Simulation summary

| Crystal | Symmetry | System | Method | Remark | Result |
|---|---|---|---|---|---|
| amorphous In-Ga-Zn oxide (In:Ga:Zn = 3:1:1) | - | O atom (bonded to 3 In and 1 Ga; 3.51 Å from the defect) at interstitial H (charge -1; as a hydroxyl; nearest metals Ga at 2.5 Å, In at 2.7 Å, Ga at 2.7 Å, In at 2.9 Å and Ga at 3.1 Å) | r²SCAN | such values missed their lab check; a learned potential made the glass; it may ionize in a larger cell; metals trap two of the electrons, and in HSE06 such forms are almost never as stable as charge +1; includes a lasting rearrangement of the glass | quadrupole coupling C_Q of ¹⁷O 4.18 MHz; field-gradient asymmetry η 0.75 |
| TaAs | I4<sub>1</sub>md | free-standing (001) slab, 0.59 nm thick,, non-symmetric slab, 4 layers of atoms, tantalum-terminated upper face decorated with ordered nitrogen adatoms (8.4 nm⁻²), at 300 K, current parallel to the more resistive <100> axis in the film plane | PBEsol on rescaled r²SCAN geometries | not checked against measurements | ballistic conductance per width (Fermi level shifted by -0.2 eV) 4.69 G₀/nm; ballistic conductance per width (Fermi level shifted by -0.1 eV) 5.89 G₀/nm; ballistic conductance per width (Fermi level shifted by +0.1 eV) 3.69 G₀/nm; ballistic conductance per width (Fermi level shifted by +0.2 eV) 2.91 G₀/nm |
| H<sub>2</sub>O* + I* → HI* + OH* step on the (101) facet of θ-phase CuAl<sub>2</sub> with Al/Cu termination | - | - | rev-vdW-DF2 | - | O-H distance in the transition state (breaking bond) 1.58 Å; H-I distance in the transition state (forming bond) 1.72 Å; magnitude of the transition state's imaginary frequency (rigid slab) 51 cm-1; net Bader charge on the adsorbate in the transition state -0.83 e; zero-point correction to the forward barrier -0.13 eV |
| elementary step AlH(dmap)(ads) → AlH(ads) + dmap(ads) on NiAl(100) with Al termination | - | dmap: 1-dimethylamino-2-propoxide | rev-vdW-DF2 | this method missed its lab check | activation barrier from the adsorbed reactant 1.23 eV |